Relaxed structures from a DFT study of interstitial C near the interface of SiO2 on 4H-SiC(1-100)

They can include metastable forms and reference structures, such as a clean host or a free molecule. Learned potentials proposed many of the starting structures, and made any amorphous part.

A periodic cell (C81H4O69Si112, charge -1, net moment 1 μB), relaxed in r2SCAN:
266
Lattice="12.3112 0 0 0 10.0772 0 -0.1149 0.7693 25.09" pbc="T T T"
C 4.62 7.2 0.138
Si 7.636 5.186 0.186
Si 4.547 5.284 0.171
C 7.773 7.089 0.203
C 1.497 7.189 0.216
H 3.044 10.044 0.17
Si 10.765 5.16 0.337
Si 1.499 5.296 0.296
C 10.752 7.055 0.359
Si 6.173 7.785 1.048
Si 6.108 2.706 1.141
Si 3.043 2.793 1.135
C 6.091 4.589 1.057
C 9.168 4.558 1.123
Si 3.064 7.773 1.11
Si -0.004 2.666 1.158
Si 9.197 2.714 1.226
C 0.005 4.551 1.167
C 3.05 4.687 1.183
Si 9.226 7.774 1.192
Si 12.294 7.771 1.172
C 3.054 9.643 1.193
C 6.177 9.669 1.16
C 9.202 9.669 1.179
C 12.245 9.652 1.19
Si 1.508 0.206 2.038
Si 4.602 0.215 2.021
C 1.538 2.1 2.036
C 4.566 2.114 2.014
Si 7.675 0.203 2.089
Si 10.735 0.2 2.093
C 7.645 2.101 2.071
C 10.755 2.095 2.072
C 6.158 7.131 2.85
Si -0.014 5.215 2.941
Si 6.123 5.232 2.873
Si 9.192 5.228 2.91
Si 3.057 5.265 2.943
C -0.014 7.116 2.936
C 9.219 7.123 2.945
C 3.064 7.153 2.908
Si 1.522 2.721 3.819
Si 4.582 2.724 3.803
Si 7.661 2.721 3.832
Si 10.751 2.718 3.834
C 1.522 4.61 3.839
C 4.596 4.615 3.806
C 7.657 4.609 3.8
C 10.74 4.606 3.813
Si 7.674 7.749 3.807
Si 10.759 7.746 3.832
Si 1.524 7.76 3.817
Si 4.612 7.766 3.777
C 1.509 9.648 3.819
C 7.677 9.638 3.846
C 4.604 9.653 3.804
C 10.746 9.635 3.852
Si -0.022 0.198 4.721
Si 3.056 0.198 4.698
Si 6.132 0.2 4.708
Si 9.213 0.195 4.733
C -0.022 2.095 4.713
C 3.052 2.094 4.702
C 6.121 2.094 4.694
C 9.209 2.093 4.719
Si 1.513 5.237 5.614
Si 4.596 5.24 5.584
Si 7.668 5.237 5.585
Si 10.745 5.238 5.596
C 1.519 7.133 5.604
C 4.605 7.137 5.569
C 7.676 7.13 5.587
C 10.755 7.129 5.607
Si -0.029 2.72 6.486
Si 3.046 2.719 6.473
Si 6.131 2.718 6.461
Si 9.214 2.719 6.493
C 3.059 4.609 6.496
C 6.128 4.605 6.466
C 9.212 4.608 6.483
C 12.275 4.609 6.499
Si -0.024 7.755 6.502
Si 3.065 7.755 6.48
Si 6.14 7.758 6.471
Si 9.215 7.756 6.49
C -0.024 9.643 6.498
C 3.053 9.643 6.479
C 6.137 9.645 6.48
C 9.219 9.645 6.504
C 4.593 2.091 7.331
C 1.501 2.092 7.363
C 7.669 2.092 7.357
C 10.755 2.101 7.4
Si 1.512 10.274 7.377
Si 4.594 10.272 7.355
Si 7.677 10.275 7.372
Si 10.757 10.278 7.398
Si 6.127 5.237 8.235
C 6.149 7.129 8.243
Si 3.059 5.235 8.283
Si 9.216 5.241 8.264
Si 12.266 5.239 8.284
C -0.033 7.131 8.29
C 3.066 7.13 8.269
C 9.217 7.134 8.268
Si 1.491 2.71 9.133
Si 4.596 2.717 9.085
Si 7.667 2.72 9.125
C 7.661 4.608 9.1
Si 4.625 7.744 9.141
C 4.6 9.628 9.123
C 7.685 9.646 9.146
Si 10.756 2.726 9.191
C 1.494 4.601 9.155
C 4.613 4.605 9.17
C 10.733 4.617 9.216
Si 1.518 7.755 9.157
Si 7.68 7.761 9.152
Si 10.735 7.761 9.188
C 1.506 9.641 9.159
C 10.762 9.65 9.179
C 3.055 2.058 9.919
C 6.113 2.082 9.962
C 9.199 2.091 10.025
Si 3.064 10.238 10.014
Si 6.133 10.276 9.996
C -0.011 2.11 10.114
Si -0.017 10.282 10.092
Si 9.221 10.285 10.051
Si 7.65 5.247 10.849
Si 1.487 5.246 10.925
C 1.522 7.137 10.937
C 4.666 7.124 10.928
C 7.683 7.145 10.939
Si 4.651 5.229 10.984
Si 10.724 5.269 11.027
C 10.713 7.162 11.002
Si 3.04 2.709 11.619
Si 6.069 2.688 11.716
Si 9.213 2.699 11.796
C 3.038 4.597 11.75
C 9.124 4.575 11.779
Si 3.115 7.707 11.78
Si -0.027 7.774 11.819
Si 6.174 7.813 11.83
C 3.078 9.578 11.799
C 6.141 9.686 11.761
C 9.224 9.705 11.841
Si -0.012 2.766 11.934
C 6.21 4.561 11.862
C -0.041 4.661 11.939
Si 9.174 7.829 11.888
C -0.015 9.637 11.89
C 4.519 2.097 12.596
C 7.607 2.126 12.629
C 1.615 2.056 12.656
C 10.736 2.102 12.717
Si 1.572 10.227 12.703
Si 4.596 10.284 12.656
Si 7.651 10.339 12.672
Si 10.763 10.306 12.799
O 8.7 4.954 13.154
O 3.291 6.933 13.234
O 12.244 7.112 13.319
Si 7.157 4.456 13.53
Si 2.998 5.341 13.459
O 6.37 7.505 13.459
O 8.956 7.578 13.521
Si 0.085 5.516 13.634
H 10.666 2.49 13.743
O 7.312 2.841 13.885
O 2.126 2.531 13.956
Si 3.771 2.776 14.135
H 4.636 9.826 14.06
O 1.572 5.255 14.202
O 1.736 9.717 14.232
O 7.597 9.737 14.188
O 4.012 4.404 14.328
Si 7.632 8.107 14.349
O 10.819 9.863 14.367
O 11.396 5.098 14.825
O 6.648 5.119 14.874
O 4.208 2.066 15.491
Si 1.719 8.988 15.679
O 2.741 7.718 15.754
O 7.572 7.841 15.94
O 0.187 8.53 15.928
Si 11.148 9.429 15.909
Si 11.327 4.711 16.402
Si 6.094 5.156 16.393
O 5.038 6.387 16.428
O 10.994 3.125 16.488
O 9.849 8.739 16.528
O 11.473 0.634 16.815
Si 3.951 7.5 16.828
O 2.241 10.076 16.775
Si 4.191 2.817 16.93
O 5.483 3.767 16.968
O 2.95 3.843 17.078
O 10.095 5.499 17.07
O 4.584 9.003 17.083
O 0.45 4.925 17.166
Si 8.442 8.411 17.239
O 7.398 5.292 17.286
Si 11.68 2.048 17.488
O 0.933 2.408 17.685
Si 3.551 10.114 17.742
Si 1.533 3.907 17.842
O 4.143 1.542 17.941
Si 8.785 5.6 18.014
O 7.711 9.702 17.958
O 3.253 7.056 18.224
O 8.617 7.204 18.336
O 11.673 7.815 18.749
O 11.051 2.188 18.96
O 8.893 4.45 19.167
O 3.174 9.53 19.211
O 1.853 4.252 19.386
Si 7.973 10.308 19.485
Si 3.41 7.951 19.572
O 9.536 9.949 19.612
O 7.836 1.896 19.76
O 4.953 7.776 20.019
C 11.784 8.113 19.988
Si 8.548 3.324 20.313
O 6.997 9.425 20.488
Si 11.266 2.194 20.569
O 2.34 7.439 20.637
Si 10.637 9.42 20.686
Si 1.279 4.266 20.9
Si 0.751 7.28 21.035
Si 6.151 8.123 21.034
O 11.46 0.697 21.126
O 9.893 2.873 21.097
O 0.228 3.052 21.058
O 0.532 5.665 21.157
O 7.011 6.762 21.247
O 7.762 4.236 21.439
O 9.629 9.004 21.912
O 2.519 4.039 21.964
Si 7.822 5.694 22.171
O 9.274 6.433 22.394
O 0.616 7.947 22.515
O 5.445 8.355 22.468
Si 9.387 7.931 23.051
O 2.934 9.005 23.125
Si 2.784 4.478 23.494
Si 1.394 8.806 23.613
Si 4.474 8.941 23.593
O 7.301 5.502 23.712
O 0.774 10.326 23.686
O 4.984 10.501 23.731
O 4.128 5.4 23.76
O 7.653 0.918 23.859
O 10.498 0.892 23.895
O 1.5 5.404 23.897
O 8.004 8.267 23.902
H 10.718 5.504 24.022
O 10.662 8.169 24.037
Si 6.179 1.13 24.555
Si 11.989 1.054 24.559
Si 9.076 1.223 24.6
O 2.887 3.246 24.588
O -0.083 2.673 24.768
O 5.965 2.739 24.752
O 9.083 2.845 24.815

A periodic cell (C81H4O69Si112, charge -1, net moment 1 μB), relaxed in r2SCAN:
266
Lattice="12.3112 0 0 0 10.0772 0 -0.1149 0.7693 25.09" pbc="T T T"
Si 7.633 5.179 0.184
Si 4.536 5.278 0.175
C 7.768 7.083 0.225
C 4.613 7.193 0.172
H 3.047 10.026 0.181
Si 1.492 5.292 0.325
C 1.506 7.182 0.272
Si 10.761 5.152 0.353
C 10.752 7.043 0.389
Si 6.107 2.698 1.141
Si 3.04 2.785 1.131
C 6.086 4.581 1.055
C 9.163 4.55 1.132
Si 3.07 7.765 1.148
Si 6.171 7.777 1.067
Si -0.003 2.657 1.164
Si 9.195 2.707 1.23
C -0.002 4.542 1.184
C 3.047 4.677 1.194
Si 9.223 7.766 1.212
Si 12.292 7.765 1.2
C 3.055 9.635 1.207
C 12.246 9.644 1.203
C 6.178 9.661 1.166
C 9.203 9.662 1.186
Si 1.51 0.2 2.048
Si 4.605 0.21 2.027
C 1.54 2.093 2.039
C 4.564 2.107 2.012
Si 7.675 0.197 2.094
Si 10.733 0.193 2.1
C 7.644 2.093 2.072
C 10.754 2.088 2.076
Si 6.12 5.223 2.878
Si 9.19 5.22 2.919
C 3.066 7.143 2.934
C 6.158 7.123 2.865
Si 12.292 5.208 2.955
Si 3.057 5.256 2.955
C 9.218 7.116 2.961
C 12.295 7.108 2.958
Si 1.524 2.714 3.821
Si 4.582 2.716 3.803
Si 7.661 2.713 3.832
Si 10.751 2.711 3.837
C 1.521 4.603 3.848
C 4.597 4.606 3.811
C 7.654 4.601 3.805
C 10.736 4.598 3.822
Si 7.673 7.743 3.82
Si 10.757 7.74 3.847
Si 1.524 7.753 3.835
Si 4.614 7.759 3.794
C 1.511 9.642 3.827
C 4.606 9.647 3.809
C 7.678 9.631 3.85
C 10.745 9.629 3.858
Si -0.021 0.192 4.726
Si 3.059 0.191 4.702
Si 6.134 0.194 4.712
Si 9.212 0.189 4.737
C -0.02 2.089 4.713
C 3.055 2.088 4.703
C 6.122 2.088 4.695
C 9.209 2.087 4.719
Si 1.514 5.234 5.622
Si 4.598 5.234 5.588
Si 7.667 5.234 5.59
Si 10.744 5.233 5.602
C 1.521 7.128 5.617
C 4.608 7.131 5.58
C 7.675 7.126 5.596
C 10.754 7.124 5.618
Si -0.027 2.715 6.487
Si 3.051 2.713 6.475
Si 6.132 2.712 6.463
Si 9.216 2.714 6.494
C 3.061 4.604 6.498
C 6.128 4.6 6.468
C 9.211 4.603 6.484
C 12.276 4.604 6.501
Si 3.069 7.749 6.49
Si -0.023 7.75 6.511
Si 6.142 7.753 6.482
Si 9.214 7.752 6.498
C -0.022 9.639 6.498
C 3.058 9.638 6.479
C 6.139 9.64 6.483
C 9.22 9.64 6.505
C 4.596 2.086 7.33
C 1.506 2.088 7.357
C 7.67 2.088 7.354
C 10.757 2.097 7.395
Si 1.518 10.27 7.374
Si 4.598 10.267 7.36
Si 7.678 10.272 7.375
Si 10.758 10.274 7.397
Si 6.128 5.233 8.239
C 6.151 7.125 8.249
Si 3.061 5.231 8.287
Si 9.214 5.238 8.268
Si 12.268 5.235 8.288
C -0.031 7.128 8.293
C 3.072 7.125 8.275
C 9.216 7.13 8.273
Si 1.496 2.707 9.129
Si 4.6 2.713 9.085
Si 7.669 2.717 9.125
C 7.662 4.605 9.098
C 1.516 9.637 9.146
C 4.606 9.624 9.124
C 7.687 9.642 9.143
Si 10.758 2.723 9.187
C 1.497 4.597 9.152
C 4.613 4.602 9.169
C 10.733 4.615 9.212
Si 4.632 7.74 9.155
Si 1.523 7.751 9.159
Si 7.681 7.757 9.163
Si 10.735 7.758 9.193
C 10.764 9.648 9.17
C 3.059 2.055 9.916
C 6.115 2.078 9.959
C 9.201 2.09 10.016
Si 3.07 10.234 10.013
Si 6.138 10.271 10.002
Si 9.222 10.282 10.045
C -0.006 2.107 10.1
Si -0.007 10.278 10.071
Si 7.65 5.25 10.847
Si 1.49 5.244 10.924
C 1.528 7.134 10.935
C 4.677 7.123 10.94
C 7.685 7.144 10.942
Si 4.653 5.229 10.988
Si 10.722 5.27 11.025
C 10.714 7.161 10.997
Si 3.041 2.704 11.618
Si 6.072 2.682 11.716
C 3.038 4.593 11.748
Si 9.212 2.702 11.789
C 6.21 4.554 11.845
C 9.122 4.577 11.774
Si 3.121 7.704 11.782
Si -0.025 7.771 11.81
C 0.003 9.633 11.846
C 3.086 9.575 11.793
C 6.15 9.689 11.766
C 9.23 9.705 11.825
Si -0.008 2.766 11.921
C -0.04 4.66 11.928
Si 6.191 7.815 11.865
Si 9.175 7.829 11.9
C 1.612 2.049 12.648
C 4.519 2.096 12.594
C 7.612 2.127 12.625
C 10.739 2.106 12.685
Si 1.575 10.219 12.692
Si 4.604 10.282 12.658
Si 7.665 10.337 12.684
Si 10.787 10.314 12.738
O 8.691 4.959 13.145
O 3.287 6.927 13.232
O 12.237 7.108 13.31
Si 7.146 4.46 13.514
Si 2.988 5.337 13.46
O 6.404 7.535 13.484
O 8.966 7.582 13.516
Si 0.073 5.511 13.627
H 10.676 2.46 13.723
O 2.118 2.522 13.949
O 7.311 2.848 13.876
Si 3.762 2.768 14.135
H 4.635 9.822 14.06
O 1.559 5.254 14.195
O 1.746 9.69 14.212
O 7.638 9.754 14.195
O 3.987 4.394 14.336
O 10.972 9.885 14.275
Si 7.676 8.121 14.425
O 6.548 5.131 14.809
O 11.382 5.067 14.807
O 4.194 2.05 15.488
O 2.791 7.707 15.738
Si 1.752 8.965 15.663
Si 11.161 9.358 15.803
O 0.229 8.484 15.933
O 7.563 7.857 15.998
O 9.818 8.558 16.101
Si 11.331 4.658 16.381
Si 6.109 5.131 16.366
O 11.001 3.073 16.459
O 5.061 6.361 16.508
O 11.467 0.574 16.723
Si 3.975 7.489 16.845
O 2.269 10.062 16.754
Si 4.197 2.801 16.927
O 5.476 3.756 16.952
O 2.947 3.811 17.102
O 0.463 4.886 17.125
O 7.496 5.12 17.125
O 10.162 5.452 17.126
O 4.602 8.986 17.109
Si 8.612 8.47 17.304
Si 11.672 1.967 17.441
O 0.917 2.365 17.678
Si 3.575 10.109 17.731
Si 1.517 3.864 17.831
O 4.164 1.532 17.939
O 7.534 9.665 17.924
Si 8.778 5.529 17.975
O 3.201 7.075 18.219
O 8.551 7.092 18.288
O 9.904 9.13 18.311
O 11.045 2.065 18.922
O 8.851 4.377 19.145
O 3.169 9.557 19.206
O 1.788 4.266 19.376
C 9.549 9.66 19.486
Si 7.818 10.254 19.45
Si 3.31 7.973 19.565
O 7.717 1.866 19.787
O 4.776 7.688 20.16
Si 8.492 3.263 20.295
Si 11.242 2.131 20.53
O 2.101 7.568 20.528
O 11.739 8.143 20.479
O 6.803 9.412 20.49
Si 10.71 9.381 20.799
Si 1.188 4.296 20.876
O 0.144 3.08 21.025
O 11.564 0.662 21.139
O 9.843 2.751 21.052
O 0.403 5.7 21.096
Si 0.637 7.301 21.142
Si 6.056 8.079 21.06
O 6.955 6.732 21.236
O 7.784 4.224 21.449
O 2.424 4.101 21.956
O 9.666 9.077 22.016
Si 7.809 5.693 22.151
O 9.246 6.478 22.37
O 5.45 8.288 22.547
O 0.666 7.811 22.666
Si 9.368 7.945 23.084
O 2.935 8.991 23.15
Si 2.742 4.491 23.492
Si 4.475 8.925 23.628
O 7.314 5.505 23.71
Si 1.415 8.783 23.681
O 0.766 10.29 23.7
O 4.983 10.486 23.741
O 4.09 5.412 23.759
O 7.654 0.914 23.867
O 10.504 0.889 23.908
O 1.461 5.402 23.925
O 7.991 8.277 23.934
H 10.706 5.505 24.034
O 10.652 8.149 24.069
Si 11.992 1.041 24.571
Si 6.18 1.12 24.558
Si 9.077 1.217 24.605
O 2.872 3.251 24.579
O -0.074 2.66 24.776
O 5.961 2.73 24.753
O 9.084 2.84 24.82

A periodic cell (C81H4O69Si112, charge -1, net moment 1 μB), relaxed in r2SCAN:
266
Lattice="12.3112 0 0 0 10.0772 0 -0.1149 0.7693 25.09" pbc="T T T"
Si 4.522 5.27 0.15
C 7.781 7.105 0.148
C 4.601 7.192 0.142
Si 7.622 5.199 0.16
C 1.495 7.184 0.242
H 3.038 10.035 0.169
Si 10.758 5.162 0.324
Si 1.484 5.29 0.308
C 10.75 7.059 0.328
C 6.079 4.594 1.042
Si 6.17 7.785 1.022
Si 6.099 2.709 1.13
Si 3.03 2.785 1.141
C 9.156 4.564 1.107
Si 3.059 7.768 1.125
C 6.168 9.668 1.149
Si 9.187 2.719 1.213
Si 12.296 2.662 1.152
C 12.3 4.55 1.172
C 3.038 4.679 1.184
Si 9.222 7.78 1.16
Si 12.283 7.769 1.171
C 3.046 9.639 1.194
C 12.235 9.649 1.181
C 9.196 9.675 1.164
Si 1.498 0.204 2.034
Si 4.597 0.215 2.017
C 1.525 2.097 2.037
C 4.56 2.114 2.011
Si 7.668 0.204 2.077
Si 10.725 0.202 2.085
C 7.637 2.103 2.059
C 10.743 2.097 2.066
C 6.156 7.132 2.834
Si 6.113 5.232 2.863
Si 9.184 5.23 2.897
Si 12.284 5.214 2.942
Si 3.05 5.261 2.944
C 3.058 7.15 2.916
C 9.212 7.127 2.922
C 12.286 7.115 2.935
Si 1.513 2.719 3.817
Si 4.577 2.723 3.8
Si 7.654 2.721 3.822
Si 10.742 2.718 3.829
C 1.513 4.61 3.839
C 4.59 4.614 3.803
C 7.649 4.61 3.791
C 10.727 4.606 3.81
Si 10.748 7.747 3.826
Si 1.515 7.759 3.82
Si 4.61 7.765 3.775
Si 7.669 7.75 3.796
C 1.502 9.647 3.817
C 7.671 9.639 3.837
C 10.738 9.636 3.845
C 4.599 9.653 3.8
Si 3.051 0.196 4.695
Si 6.128 0.2 4.705
Si 9.205 0.196 4.729
Si 12.281 0.198 4.718
C 3.047 2.094 4.699
C 6.118 2.095 4.691
C 9.201 2.094 4.713
C 12.281 2.096 4.71
Si 1.507 5.239 5.615
Si 4.592 5.241 5.581
Si 7.661 5.24 5.579
Si 10.737 5.239 5.592
C 1.513 7.134 5.606
C 4.604 7.138 5.567
C 7.671 7.133 5.579
C 10.745 7.131 5.603
Si 3.044 2.718 6.472
Si 6.127 2.717 6.461
Si 9.209 2.719 6.491
Si 12.276 2.721 6.485
C 3.054 4.61 6.493
C 6.123 4.606 6.462
C 9.205 4.609 6.479
C 12.268 4.611 6.496
Si 3.063 7.755 6.482
Si 6.138 7.758 6.474
Si 9.207 7.757 6.491
Si 12.28 7.756 6.502
C -0.03 9.644 6.494
C 3.05 9.644 6.476
C 6.134 9.646 6.478
C 9.213 9.646 6.501
C 4.589 2.091 7.329
C 1.498 2.094 7.359
C 7.665 2.093 7.356
C 10.75 2.102 7.396
Si 1.509 10.275 7.375
Si 4.592 10.272 7.358
Si 7.672 10.276 7.376
Si 10.751 10.279 7.398
Si 6.124 5.238 8.236
C 6.149 7.131 8.246
Si 3.055 5.236 8.284
Si 9.208 5.242 8.265
Si 12.262 5.24 8.285
C -0.039 7.133 8.289
C 3.068 7.131 8.271
C 9.21 7.136 8.27
Si 1.489 2.711 9.133
Si 4.594 2.717 9.086
Si 7.663 2.721 9.129
C 7.657 4.609 9.097
C 4.6 9.628 9.125
C 7.681 9.646 9.148
Si 10.751 2.727 9.19
C 1.49 4.602 9.152
C 4.608 4.608 9.167
C 10.728 4.62 9.212
Si 4.63 7.744 9.157
Si 1.517 7.756 9.156
Si 7.677 7.761 9.171
Si 10.728 7.762 9.196
C 1.506 9.643 9.152
C 10.758 9.652 9.176
C 3.054 2.06 9.92
C 6.108 2.08 9.963
C 9.197 2.093 10.023
Si 3.064 10.238 10.015
Si 6.132 10.273 10.008
C -0.014 2.112 10.109
Si -0.018 10.284 10.085
Si 9.217 10.284 10.056
Si 7.647 5.251 10.849
Si 1.483 5.248 10.927
C 1.523 7.138 10.932
C 4.678 7.128 10.947
Si 4.65 5.234 10.988
Si 10.718 5.274 11.027
C 7.683 7.147 10.959
C 10.707 7.166 11.006
Si 3.037 2.709 11.624
Si 6.066 2.684 11.721
Si 9.21 2.7 11.799
C 3.034 4.597 11.75
C 6.205 4.556 11.845
C 9.12 4.576 11.776
Si 3.116 7.707 11.782
Si -0.028 7.778 11.811
C 3.079 9.579 11.797
C 6.144 9.692 11.775
C 9.224 9.708 11.84
Si -0.016 2.768 11.934
C -0.047 4.665 11.938
Si 6.192 7.819 11.892
Si 9.169 7.832 11.928
C -0.01 9.639 11.872
C 4.513 2.1 12.607
C 7.607 2.131 12.627
C 1.608 2.054 12.653
C 10.735 2.1 12.713
Si 1.572 10.225 12.699
Si 4.597 10.285 12.665
Si 7.658 10.342 12.696
Si 10.769 10.303 12.784
O 8.687 4.975 13.143
O 3.28 6.928 13.233
O -0.059 7.125 13.312
Si 7.144 4.465 13.51
Si 2.985 5.338 13.463
O 6.414 7.556 13.517
Si 0.073 5.529 13.634
O 8.97 7.607 13.555
H 10.669 2.478 13.744
O 7.314 2.855 13.877
O 2.108 2.525 13.955
H 4.626 9.823 14.067
Si 3.751 2.769 14.152
O 1.556 5.254 14.2
O 1.748 9.71 14.225
O 7.633 9.779 14.214
O 3.976 4.395 14.347
O 10.877 9.833 14.333
Si 7.682 8.149 14.482
O 6.533 5.128 14.802
O 11.381 5.142 14.831
O 4.163 2.051 15.512
O 2.798 7.706 15.73
Si 1.765 8.969 15.666
O 0.242 8.494 15.94
Si 11.166 9.353 15.867
O 7.645 7.925 16.058
O 11.034 3.08 16.358
Si 11.341 4.673 16.387
Si 6.108 5.114 16.361
O 9.924 8.559 16.439
O 5.067 6.349 16.5
O 11.444 0.574 16.779
Si 3.974 7.468 16.84
O 2.275 10.048 16.776
Si 4.2 2.784 16.961
O 5.487 3.734 16.956
O 7.506 5.132 17.096
O 4.6 8.96 17.131
O 2.969 3.807 17.185
O 0.468 4.869 17.155
O 10.168 5.426 17.171
Si 11.665 2.007 17.4
Si 8.638 8.522 17.537
O 0.928 2.331 17.611
Si 3.57 10.075 17.763
Si 1.508 3.824 17.857
O 4.176 1.497 17.963
Si 8.766 5.517 17.988
O 7.431 9.72 17.971
O 3.197 7.028 18.205
O 8.536 7.062 18.371
O 11.013 2.247 18.846
C 9.735 9.278 18.989
O 8.793 4.378 19.16
O 3.158 9.488 19.229
O 1.71 4.124 19.432
Si 7.55 10.47 19.431
Si 3.356 7.898 19.563
O 9.157 10.423 19.618
O 7.38 2.036 19.773
O 4.865 7.658 20.072
Si 8.373 3.287 20.296
O 11.941 7.968 20.288
Si 10.792 9.12 20.445
Si 11.117 2.043 20.45
O 6.749 9.497 20.511
O 2.25 7.387 20.6
O 11.486 10.58 20.805
Si 1.109 4.137 20.932
O 9.704 2.647 20.994
Si 6.067 8.105 21.045
O 0.013 2.959 21.082
Si 0.74 7.172 21.133
O 0.424 5.588 21.168
O 7.029 6.813 21.249
O 7.715 4.246 21.463
O 9.787 8.826 21.729
O 2.36 3.945 22
Si 7.799 5.706 22.164
O 9.275 6.376 22.417
O 5.393 8.284 22.503
O 0.669 7.8 22.612
Si 9.429 7.909 22.979
O 2.91 9.02 23.134
Si 2.717 4.436 23.497
Si 1.388 8.781 23.644
Si 4.449 8.933 23.604
O 4.066 5.37 23.746
O 7.25 5.52 23.699
O 0.725 10.284 23.658
O 4.98 10.487 23.72
O 7.64 0.922 23.85
O 8.041 8.281 23.84
O 10.481 0.889 23.863
O 1.454 5.38 23.917
H 10.731 5.487 24.017
O 10.675 8.173 24.004
Si 11.969 1.042 24.543
Si 6.167 1.129 24.543
Si 9.065 1.228 24.581
O 2.857 3.219 24.601
O 5.947 2.738 24.743
O -0.094 2.66 24.764
O 9.078 2.849 24.803
